Computed values

formula	symmetry	case	theory	remark	result
amorphous phase of InGaZnO4 (270 K/ps quench)	-	interstitial H (charge -1; with two electrons trapped on metals)	r2SCAN	not checked against measurements; a learned potential made the glass; with the core hole its sign may differ; some sites may ionize in a larger cell; some sites aren't minima in HSE06; most sites include a lasting rearrangement of the glass; most sites are probably less stable than at charge +1	scatter (1σ) of the initial-state O 1s binding-energy shift among 34 sites, each averaged over the non-hydroxyl O within 4 Å of the defect, relative to the same atoms without it 0.12 eV
amorphous In-Ga-O with In:Ga = 1:1	-	In atom (bonded to 5 O at 2.04 to 2.27 Å), defect-free, quenched sample 5	LAK on r²SCAN geometries	such values missed their lab check, which had only other elements; a learned potential made the glass; the sign means little, as η is near 1	¹¹⁵In quadrupole coupling C_Q (eQV_zz/h) 101 MHz
wurtzite gallium nitride	P63mc	B_Ga-Li_Ga complex, charge -1, spin 1/2, about C1 symmetry, nucleus: Ga with 4 N at 1.94 to 2.00 Å, 3.27 Å from the atom with the most spin	HSE06	-	net unpaired spin inside the atomic Voronoi polyhedron -0.002 electrons; N_s↑ − N_s↓ in the atom's PAW sphere -0.001 electrons; p contribution to the site's PAW-sphere spin magnetisation -0.001 electrons
4H-silicon carbide	-	C_Si-Cl_C complex, 4H polytype, charge +3, on the Si site with 4 C at 1.88 to 1.89 Å and the C site with 4 Si at 1.88 to 1.90 Å, atom: Si with 3 C at 1.82 Å and 1 Cl at 2.22 Å, 2.2 Å from the defect	PBEsol ΔSCF on r²SCAN geometries	such values missed their lab check; the frozen core may make Si's shifts 10 to 20% too large	silicon 2p core-electron binding energy minus its value at the same site in the defect-free lattice 1.85 eV; ΔE_B(Si 2p) relative to the perfect-crystal Si site average 1.83 eV